Computed values

Within PBEsol on HSE06 geometries, scandium on the aluminum site paired with silicon on the aluminum site in AlN (charge 0, spin 1/2, about C1 symmetry, nucleus: Al with 4 N at 1.86 to 1.91 Å, 5.29 Å from the atom with the most spin) is found to have a ²⁷Al C_Q of 2.12 MHz and an integrated spin magnetization in the atom's Voronoi volume of 0.013 electrons.